{"formula": "Cs2AgRhCl6", "sg": "#164", "xc": "r2SCAN+rVV10", "mass density [g/cm^3]": 4.15, "ΔE vs. competing phases [meV per atom]": 13, "cohesive energy E_c [eV/atom]": 3.34}
{"formula": "Li2BiFe3O8", "sg": "#166", "xc": "r2SCAN+U", "largest site-resolved magnetic moment [Bohr magnetons]": 4.00, "volume magnetization μ_0M [T]": 0.00, "energy of the lowest non-ferromagnetic order relative to the ferromagnetic state [meV per magnetic atom]": -5}
{"formula": "CsMoBr3", "sg": "#140", "xc": "a test of r2SCAN+U+rVV10's magnetic order (no splitting calculated)", "average altermagnetic splitting ⟨ΔE⟩ from HSE06 [eV]": 0.000}
{"formula": "NaCu2O2(SO4)2", "sg": "#12", "xc": "DFT (r2SCAN)", "ΔE_f [eV/atom]": -1.1}
{"formula": "U2ReOs2", "sg": "#63", "xc": "DFT (r2SCAN)", "bulk elastic modulus [GPa]": 205}
{"formula": "CuCl9", "sg": "#148", "xc": "DFT (PBE)", "magnetic moment per atom [μB/atom]": 0.0}
{"formula": "Au2MoO4", "sg": "#141", "xc": "DFT (PBE)", "ΔE_f [eV/atom]": -1.0}
{"formula": "BeGeN2", "sg": "#33", "xc": "derived from the RPA on formation and cohesion (on PBEsol's orbitals)", "ΔE_f per N atom (RPA) [eV]": -1.44}
{"formula": "CoF3", "sg": "#141", "xc": "r2SCAN+U", "calculated minimum direct band gap [eV]": 2.02}
{"formula": "LuO(OH)", "sg": "#62", "xc": "DFT (PBEsol)", "mean atomic volume [Å^3/atom]": 10}
{"formula": "Ba2Hg4CdIn", "sg": "R-3m", "xc": "DFT (r2SCAN)", "mean atomic volume [Å^3/atom]": 29}
{"formula": "MgAg4Al3", "sg": "Im-3m", "xc": "DFT (r2SCAN)", "calculated E_gap [eV]": 0.0}
{"formula": "RbCl", "sg": "#221", "xc": "G₀W₀@r2SCAN", "calculated E_g,dir − E_g (G0W0, no excitonic effects) [eV]": 0.09}
{"formula": "RbCuZnS2", "sg": "I4/m", "xc": "DFT (r2SCAN)", "mean atomic volume [Å^3/atom]": 23}
{"formula": "MgTiTe2", "sg": "#164", "xc": "DFT (PBEsol)", "mass density [g/cm^3]": 5.71, "density of states at the Fermi energy [per eV per atom]": 0.71}
{"formula": "Tl3(CO3)Cl", "sg": "#194", "xc": "hybrid DFT (HSE06)", "calculated minimum direct band gap [eV]": 2.66}
{"formula": "allabogdanite (Fe2P)", "case": "double counting: fixed, kelvin: 600", "xc": "PBEsol+DMFT at 600 K with a fixed double counting", "minimum of the magnetic-ion character at the VBM and at the CBM (DMFT, 0 if gapless or if the gap is set by a wide band) [%]": 0.0}
{"formula": "TiMnB4", "sg": "#191", "xc": "DFT (r2SCAN)", "ΔE_f [eV/atom]": -0.6}
{"formula": "Y2Ni2Pb", "sg": "#127", "xc": "DFT (r2SCAN)", "magnetic moment per atom [μB/atom]": 0.0}
{"formula": "Na4FeOF4", "sg": "#11", "xc": "r2SCAN+U", "mass density [g/cm^3]": 3.35, "ΔE vs. competing phases [meV per atom]": 65}
{"formula": "TaW4C5", "sg": "#38", "xc": "r2SCAN+rVV10", "ΔE_f [eV/atom]": -0.2}
{"formula": "YBeC4", "sg": "I41/amd", "xc": "DFT (r2SCAN)", "mean atomic volume [Å^3/atom]": 11}
{"formula": "PbSn3", "sg": "#187", "xc": "DFT (r2SCAN)", "ΔE_f [eV/atom]": 0.2}
{"formula": "LaNiIn4", "sg": "#63", "xc": "DFT (r2SCAN)", "calculated E_gap [eV]": 0.0}
{"formula": "AgYS2", "sg": "#227", "xc": "DFT (r2SCAN)", "mean atomic volume [Å^3/atom]": 22}
{"formula": "SrAlON", "sg": "#24", "xc": "r2SCAN+rVV10", "magnetic moment per atom [μB/atom]": 0.0}
{"formula": "Hg3GeO2F6", "sg": "P-3m1", "xc": "r2SCAN+rVV10", "magnetic moment per atom [μB/atom]": 0.0}
{"formula": "Hf3Ru2Pt7", "sg": "#123", "xc": "DFT (r2SCAN)", "bulk elastic modulus [GPa]": 252}
{"formula": "cubic SrF2", "sg": "Fm-3m", "xc": "hybrid DFT (HSE06)", "calculated minimum direct band gap [eV]": 9.19}
{"formula": "BaCa2", "sg": "Fd-3m", "xc": "DFT (r2SCAN)", "mean atomic volume [Å^3/atom]": 53}
{"formula": "MnCl2", "sg": "#12", "lab value": "MnCl2 (R-3m): cohesive energy = 240.4 kcal/mol, or 3.475 eV per atom; MnCl2 (scacchite, R-3m): density = 2.977 g/cm³ (given as specific gravity)", "xc": "DFT (PBE)", "mass density [g/cm^3]": 3.06, "ΔE vs. competing phases [meV per atom]": 24, "cohesive energy E_c [eV/atom]": 3.34}
{"formula": "MgMnHF3", "sg": "#9", "xc": "r2SCAN+U", "magnetic moment per atom [μB/atom]": 0.0}